Calculated properties

| formula | space group | method | remark | E_form [eV per atom] |
|---|---|---|---|---|
| SnGeSeTe | No. 26 | DFT (r2SCAN) | doubtful: it includes the strain energy of another functional's geometry | -0.18 |